{"formula": "MnPdO4", "sg": "C2/m, #12", "case": "neutral Pd_Mn center, 36 atoms/cell", "xc": "AK13", "remark": "not the ground state", "total magnetization of the cell [μB]": 15, "highest spin moment of any atom [μB]": 3.048}
{"formula": "Ti2PdZn", "sg": "F-43m", "case": "Ga substituting for Zn, 1 in 8", "xc": "GGA-PBEsol", "density of electronic states g(E) within roughly 0.4 eV on either side of the Fermi level [states/eV per atom]": 0.836, "spin polarization P close to the Fermi level [%]": 71.07, "total magnetization of the cell [μB]": 17.04, "highest spin moment of any atom [μB]": 1.150}
{"formula": "SrCaSn2Te4", "sg": "P2/m, #10", "case": "Ge_Sn center (site 1 of 2), site fraction 1/8", "xc": "GGA-PBEsol", "energy of substitution [eV]": 0.68}
{"formula": "Hf4ZrC2N3", "sg": "I4mm", "xc": "r2SCAN meta-GGA", "lattice constant a [Å]": 3.243, "lattice constant c [Å]": 22.96}
{"formula": "NiRe2O8", "sg": "P-3m1, #164", "case": "2D slab, 1-layer slab", "xc": "rVV10", "cleavage energy Ecl [J/m2]": 0.46}
{"formula": "MgCdZnO3", "sg": "C2/m, #12", "case": "Ag_Mg center, site fraction 1/6", "xc": "r2SCAN+rVV10", "calculated widest gap in the density of states around EF [eV]": 0.425, "calculated gap between the highest occupied and lowest unoccupied levels [eV]": 0.316}
{"formula": "Zn4S2SeTe", "sg": "Pm", "case": "P substituting for S (site 1 of 2), under -2.4% of biaxial strain in the (001) plane ({10-10} on the underlying hexagonal axes), 1 in 8", "xc": "HSE06 hybrid DFT", "remark": "doubtful: it includes the strain energy of another functional's geometry", "energy of substitution [eV]": 2.20}
{"formula": "AgBO2", "sg": "I-42d, #122", "xc": "GW (G₀W₀@r2SCAN)", "calculated smallest valence-to-conduction band gap at the same k-point [eV]": 3.410}
{"formula": "CaS2O6", "sg": "R3, #146", "case": "2D slab, 2L", "xc": "r2SCAN meta-GGA", "ionization potential [eV]": 8.56}
{"formula": "Cs2RbNbOF5 (100)", "sg": "I4mm, #107", "case": "slab thickness = 13.3 Å", "xc": "r2SCAN+D3(BJ)-ATM", "workfunction [eV]": 1.72}
{"formula": "AlBN2 (010)", "sg": "Pc, #7", "case": "slab thickness = 16.9 Å", "xc": "GGA-PBEsol", "surface energy γ [J/m2]": 2.37}
{"formula": "AuAsTe4", "sg": "C2/m", "case": "(010) surface, 6.3 Å film", "xc": "HSE12s", "calculated bandgap [eV]": 0.21}